First-principles data

When tetragonal SrPtSi₃ (I4mm) is calculated with r²SCAN, the intraband plasma frequency is 4.75 eV, the √⟨v_F²⟩ is 7.33 ×10⁵ m/s, the interconnect figure of merit ρλ is 16.9 ×10⁻¹⁶ Ω m², the minimum plasma energy ħω_p is 4.13 eV, the ω_p,max is 5.03 eV and the resistivity–mean free path product along the best axis is 15.6 ×10⁻¹⁶ Ω m².
We ran r²SCAN on triclinic Cu₆AuAl₂ (P1̄) and found that its intraband plasma frequency is 7.50 eV, its √⟨v_F²⟩ is 10.0 ×10⁵ m/s, its interconnect figure of merit ρλ is 9.08 ×10⁻¹⁶ Ω m², its minimum plasma energy ħω_p is 7.26 eV, its ω_p,max is 7.74 eV and its resistivity–mean free path product along the best axis is 8.66 ×10⁻¹⁶ Ω m².